1. K3BaSe2Cl in P4/mmm, neutral K self-interstitial (K_{i}), 28-atom cell, chemical potentials of the pure elements: DFT-PBEsol (remark: doubtful) defect formation enthalpy ΔHf 1.1 eV